First-principles data

Compound & Symmetry & Method & Average nearest-neighbor distance around Tl (CN = 3) [Å] & Average nearest-neighbor distance around K (CN = 3) [Å] \\
\hline
Tl₃KSr₂O₄ & No. 8 & rVV10 & 2.575 & 2.723 \\